Computed values

r²SCAN gives rhombohedral GaSn<sub>2</sub>Bi in R3m, No. 160 a bulk modulus B<sub>0</sub> of 42 GPa.
r²SCAN gives orthorhombic Ca<sub>2</sub>Pt<sub>3</sub>Sn<sub>5</sub> in Cmc2<sub>1</sub>, No. 36 a magnetic moment of 0.00 μB/atom.
r2SCAN+U predicts that TlFeO3 in Pnma has a formation energy from the elements of -1.26 eV atom⁻¹.
derived from AMSET without the carriers' screening of phonons (r2SCAN's bands fitted to HSE06's, with spin-orbit coupling), and from the phonons' Boltzmann equation (r2SCAN) predicts that hexagonal ScGaO<sub>3</sub> in P6<sub>3</sub>cm, No. 185 has a dimensionless figure of merit at 900 K, optimised over electron concentration, with the phonon thermal conductivity scaled from 300 K of 0.0456.
r2SCAN+rVV10 predicts that orthorhombic CsLaZnTe<sub>3</sub> in Cmcm, No. 63 has a LTC in the direction of easiest heat flow at 300 K from the phonon Boltzmann equation at the r2SCAN level of 1.45 W m⁻¹ K⁻¹.
r2SCAN+rVV10 predicts that triclinic SbTeSe<sub>3</sub>(101) surface in P-1, No. 2 has a specific surface energy of 0.21 J/m2.
HSEsol gives orthorhombic Rb<sub>2</sub>Te<sub>2</sub> in Pbam, No. 55 a magnetic moment of 0.00 μB/atom.
r2SCANh predicts that anti-Ruddlesden–Popper Ca<sub>4</sub>As<sub>2</sub>O has a computed band gap E<sub>g</sub> of 2.08 eV.
r²SCAN gives monoclinic LuSe<sub>2</sub> in C2/m, No. 12 a formation energy from the elements of -1.68 eV atom⁻¹.
Eliashberg theory (on r2SCAN's linear response, with PBEsol's spin-orbit correction) gives YAu2 in I4/mmm a r2SCAN electronic specific heat coefficient γ, including any spin-orbit correction of 2.99 mJ/(mol K²), an anisotropic Eliashberg Tc with the r2SCAN functional (incl. SOC correction, if any) of 0.0 K, an electron-phonon coupling parameter λ<sub>el</sub>-ph of 0.24, a T<sub>c</sub> from the isotropic Eliashberg equations using r2SCAN with any SOC correction applied of 0.0 K, a r2SCAN λ⟨ω²⟩ with spin-orbit correction where applied of 34 meV² and an ω<sub>log</sub> of 9.2 meV.
r²SCAN predicts that orthorhombic Pd<sub>5</sub>Zn<sub>2</sub>P in Pmc2<sub>1</sub>, No. 26 (spin-paired calculation) has a formation energy from the elements of -0.53 eV atom⁻¹.
r2SCAN+rVV10 gives tetragonal CeMg(PO<sub>4</sub>)<sub>2</sub> in I-4m2, No. 119 an average volume per atom of 11.5 Å³/atom.
HSE06 gives B20 RuGe in P2<sub>1</sub>3, No. 198 a HSE06 lattice thermal conductivity in the a direction at 300 K from the phonon BTE of 11.69 W m⁻¹ K⁻¹, a κ<sub>ph</sub>,b (300 K, HSE06 BTE) of 11.69 W m⁻¹ K⁻¹, a HSE06 lattice thermal conductivity κ<sub>lat</sub> in the c direction at 300 K from the phonon Boltzmann equation of 11.69 W m⁻¹ K⁻¹, a phonon mean free path at 50% cumulative lattice thermal conductivity at 300 K (BTE, HSE06) of 40.7 nm, an average isotopically pure lattice thermal conductivity at 300 K (BTE, HSE06) of 12.41 W m⁻¹ K⁻¹ and a HSE06-BTE ratio of four-phonon to total scattering for heat-conducting modes at T = 300 K of 3.4 %.
HSE06 predicts that monoclinic LiSiS<sub>2</sub> in P2/c, No. 13 has a computed E<sub>g</sub>^dir of 3.77 eV.
r²SCAN predicts that orthorhombic LaNiSi<sub>2</sub> in Cmcm, No. 63 has an average volume per atom of 18.0 Å³/atom.
r2SCAN+U with the gap of HSE06, with independent particles gives rhombohedral MgNi<sub>4</sub>O<sub>8</sub> in R-3m, No. 166 a k (film, λ = 365 nm) of 0.77 and an optical constant n of the film at a wavelength of 365 nm of 3.74.
r2SCAN+rVV10 gives Cu2In2Te3S in C2 a maximum M<sub>2</sub> (longitudinal acoustic mode) of 78.95 10⁻¹⁵ s³/kg, a largest Brillouin scattering figure of merit n⁷p²/ρv of 2379 10⁻⁹ m² s/kg, a pressure coefficient of the mean refractive index of -30.51 10⁻³ per GPa and a highest photoelastic stress coefficient of 34.18 per TPa.
r2SCANh gives trigonal AgScSe<sub>2</sub> in P-3m1, No. 164 a magnetic moment of 0.00 μB/atom.
r2SCAN, for the best-conducting or the mean polarisation predicts that ThSiTe in I4/mmm has a lowest plasmon energy (best-conducting or mean polarization) of 1.17 eV.
r²SCAN gives tetragonal CeCr<sub>2</sub>Si<sub>2</sub>C in P4/mmm, No. 123 a formation energy from the elements of -0.44 eV atom⁻¹.
Meep, on r2SCAN gives tetragonal CaTlPb<sub>2</sub> in P4<sub>2</sub>/mmc, No. 131 a wire-grid polarizer extinction ratio at 365 nm of 17.3 dB and a pass-axis transmittance of the wire grid at 365 nm of 65 %.
HSE06 gives tetragonal ordered Mg<sub>0.5</sub>Cd<sub>0.25</sub>Zn<sub>0.25</sub>Se in I-42m, No. 121 a computed E<sub>g</sub>^dir of 2.65 eV, a bandgap calculated with spin–orbit coupling (SOC) of 2.51 eV, a density ρ of 4.31 g/cm³ and an E<sub>hull</sub> (compound itself excluded from the hull) of 9 meV/atom.
r2SCAN+rVV10 gives NdGaSb2 in I-42d a bulk modulus B<sub>0</sub> of 68 GPa.
the Boltzmann equation for a metal (r2SCAN, scaled by Ziman's formula, with PBEsol's spin-orbit correction) gives hexagonal Zr<sub>5</sub>InPb<sub>3</sub> in P6<sub>3</sub>/mcm, No. 193 a phonon contribution to the resistivity at 77 K from Ziman's formula with the r2SCAN functional and any spin-orbit coupling (SOC) correction of 14.95 μΩ·cm.